First-principles data

[HSE06+SOC] BiBO3 in P21/c, electrons: Seebeck coefficient at 900 K (doping 1e+18 per cm³) = -817 μV/K, Seebeck coefficient at 900 K (doping 1e+19 per cm³) = -618 μV/K, Seebeck coefficient at 900 K (doping 1e+20 per cm³) = -420 μV/K, Seebeck coefficient at 900 K (doping 1e+21 per cm³) = -219 μV/K
[r2SCAN+SOC] CuC3N3H4Br in P-1, electrons: Seebeck coefficient at 900 K (doping 1e+18 per cm³) = -797 μV/K, Seebeck coefficient at 900 K (doping 1e+19 per cm³) = -599 μV/K, Seebeck coefficient at 900 K (doping 1e+20 per cm³) = -400 μV/K, Seebeck coefficient at 900 K (doping 1e+21 per cm³) = -200 μV/K
[r2SCAN+SOC] α-quartz-type gallium arsenate in P3121, mobile electrons: Seebeck coefficient at 900 K (doping 1e+18 per cm³) = -529 μV/K, Seebeck coefficient at 900 K (doping 1e+19 per cm³) = -332 μV/K, Seebeck coefficient at 900 K (doping 1e+20 per cm³) = -152 μV/K
[r2SCAN+SOC] BaMg(CO3)2 in R-3m, electrons: Seebeck coefficient at 900 K (doping 1e+18 per cm³) = -672 μV/K, Seebeck coefficient at 900 K (doping 1e+19 per cm³) = -474 μV/K, Seebeck coefficient at 900 K (doping 1e+20 per cm³) = -282 μV/K, Seebeck coefficient at 900 K (doping 1e+21 per cm³) = -119 μV/K
[r2SCAN+SOC] indium nitrate in Cc, hole carriers (remark: The holes are so heavy that they may hop rather than move in bands, which the calculation assumes): Seebeck coefficient at 900 K (doping 1e+18 per cm³) = 773 μV/K, Seebeck coefficient at 900 K (doping 1e+19 per cm³) = 575 μV/K, Seebeck coefficient at 900 K (doping 1e+20 per cm³) = 376 μV/K, Seebeck coefficient at 900 K (doping 1e+21 per cm³) = 171 μV/K
[HSE06+SOC] phenakite (beryllium silicate), mobile electrons: Seebeck coefficient at 900 K (doping 1e+18 per cm³) = -549 μV/K, Seebeck coefficient at 900 K (doping 1e+19 per cm³) = -352 μV/K, Seebeck coefficient at 900 K (doping 1e+20 per cm³) = -168 μV/K
[HSE06+SOC] ZnWN2 in P63/mmc, hole carriers: Seebeck coefficient at 900 K (doping 1e+18 per cm³) = 447 μV/K, Seebeck coefficient at 900 K (doping 1e+19 per cm³) = 373 μV/K, Seebeck coefficient at 900 K (doping 1e+20 per cm³) = 189 μV/K
[HSE06+SOC] ilmenite-type zinc metasilicate, mobile electrons: Seebeck coefficient at 900 K (doping 1e+18 per cm³) = -508 μV/K, Seebeck coefficient at 900 K (doping 1e+19 per cm³) = -312 μV/K, Seebeck coefficient at 900 K (doping 1e+20 per cm³) = -135 μV/K
[r2SCAN+SOC] L12 LuAl3, mobile electrons (remark: The undoped crystal's own electrons and holes change the coefficient by 10 μV/K or more up to 10²¹ per cm³ at 300 K, up to 10²¹ at 600 K and up to 10²¹ at 900 K, and the second set's often at heavier doping and lower temperature too. Those values, of which some even have their sign reversed, hang on the overlap, and on giving electrons and holes the same relaxation time. r2SCAN can close a real gap. HSE06 gives these bands no gap): Seebeck coefficient at 900 K (doping 1e+18 per cm³) = 0 μV/K, Seebeck coefficient at 900 K (doping 1e+19 per cm³) = 0 μV/K, Seebeck coefficient at 900 K (doping 1e+20 per cm³) = 0 μV/K, Seebeck coefficient at 900 K (doping 1e+21 per cm³) = 0 μV/K
[HSE06+SOC] ullmannite-type BiIrS, mobile electrons: Seebeck coefficient at 900 K (doping 1e+18 per cm³) = -693 μV/K, Seebeck coefficient at 900 K (doping 1e+19 per cm³) = -564 μV/K, Seebeck coefficient at 900 K (doping 1e+20 per cm³) = -369 μV/K, Seebeck coefficient at 900 K (doping 1e+21 per cm³) = -188 μV/K
[r2SCAN+SOC] SrAlB3O7 in Cmme, hole carriers: Seebeck coefficient at 900 K (doping 1e+18 per cm³) = 828 μV/K, Seebeck coefficient at 900 K (doping 1e+19 per cm³) = 630 μV/K, Seebeck coefficient at 900 K (doping 1e+20 per cm³) = 432 μV/K, Seebeck coefficient at 900 K (doping 1e+21 per cm³) = 237 μV/K
[HSE06+SOC] YNbN2 in P63/mmc, hole carriers: Seebeck coefficient at 900 K (doping 1e+18 per cm³) = 62 μV/K, Seebeck coefficient at 900 K (doping 1e+19 per cm³) = 194 μV/K, Seebeck coefficient at 900 K (doping 1e+20 per cm³) = 113 μV/K